DFT results

Calculations on HfCoGe$_2$Si$_2$ (R3m) with SevenNet-l3i5 (machine-learned potential) yield a lowest optical phonon at the zone centre (negative if imaginary) of 92.31 cm⁻¹.